DFT results

F-terminated bixbyite In₂O₃(111) (3.4 F nm⁻²), ligand transfer F* + GaCl3 → Cl* + GaFCl2, which hands Cl to a top In atom (originally bonded to 3 O and 3 F), 1.78 nm² cell by transition-state theory on r2SCAN+rVV10 (remark: this method missed its lab check on barriers; a higher saddle may lie on the way; the products lie above the transition state; the reagent may bind far more strongly at the surface's O) => log10 of the unimolecular rate constant in s⁻¹ at 150 °C, adsorbed state to transition state -3.4, log10 of the unimolecular rate constant in s⁻¹ at 250 °C, adsorbed state to transition state -0.4, log10 of the unimolecular rate constant in s⁻¹ at 350 °C, adsorbed state to transition state 1.5